At the SevenNet-0 (machine-learned potential) level, In2Si2O7 (P21/c) shows a heat of formation of -2.28 eV per atom.

At the PBEsol level, La2AgCu (Amm2) shows a heat of formation of -0.15 eV per atom.

According to r2SCAN, ZnHg6Te7 (R3m) has a heat of formation of -0.24 eV per atom.

At the HSE06 level, Cd2Sn2AsBiSb2 (C2) (remark: doubtful: it includes the strain energy of another functional's geometry) shows a heat of formation of -0.08 eV per atom.

According to HSE06, Y2CoGe (Amm2) has a heat of formation of -0.42 eV per atom.

At the AM05 level, PbSiCSn (R3m) shows a heat of formation of 0.64 eV per atom.

According to HSE06, Zr5GeTa2C2 (I4/mmm) has a heat of formation of -0.04 eV per atom.

At the MACE-MPA-0 (machine-learned potential) level, WRu2Cu (Fm-3m) shows a heat of formation of 0.08 eV per atom.

At the LDA level, K2PbSnAs2 (P3m1) shows a heat of formation of -0.40 eV per atom.

At the rMS-RPBEl level, MgAgBi (P4/nmm) shows a heat of formation of -0.16 eV per atom.

According to r2SCAN+D3(BJ), Hf2TiSe6 (C2/m) has a heat of formation of -1.46 eV per atom.

According to MS-PBEl, SrCuAsF (P4/nmm) has a heat of formation of -1.75 eV per atom.